DFT results

## Fe₂Rh₅Zn in I4/mmm
DFT (r2SCAN) results
Fe 3d projected DOS at the Fermi level (states/eV per Fe atom): 0.47
Rh 4d projected DOS at the Fermi level (states/eV per Rh atom): 0.73
Zn 3d projected DOS at the Fermi level (states/eV per Zn atom): 0.021

## Hf₃C₂As in P6₃/mmc
DFT (r2SCAN) results
interband ε2 averaged over 800–2500 nm: 11

## Rb₃Sr₂SbO₆ in C2/m
DFT (r2SCAN) results
mean Bader atomic volume of rubidium: 24.0 Å^3
mean Bader atomic volume of strontium: 17.2 Å^3
mean Bader atomic volume of antimony: 9.8 Å^3
mean Bader atomic volume of oxygen: 16.0 Å^3

## Sr₂LaAgSe₄ in P2/m
r2SCAN+rVV10 results
modulus of rigidity: 24.3 GPa
Young modulus: 63.1 GPa
Poisson's coefficient ν: 0.30
density: 5.40 g/cc
modulus of hydrostatic compression: 52.5 GPa
universal anisotropy: 0.44